Ga2B3N5 in Cm was studied in PET-MAD-S 1.6 (machine-learned potential), where its Debye temperature from elastic constants equals 1045 K.